Compound; System; Method; Remark; ¹⁷O C_Q [MHz]; EFG asymmetry parameter η
low-density a-InGaZnO4 model with ρ = 4.75 g·cm⁻³; "O atom (bonded to 3 Ga; to 3 Ga and 1 Zn without the defect; 3.75 Å from the defect) at interstitial H (charge -1; as H on metal; nearest metals In at 1.9 Å, In at 1.9 Å, Ga at 3.2 Å, Ga at 3.2 Å and Zn at 3.3 Å)"; r2SCAN; "such values missed their lab check; a learned potential made the glass; usually not the lowest form at this charge; includes a lasting rearrangement of the glass"; 5.37; 0.37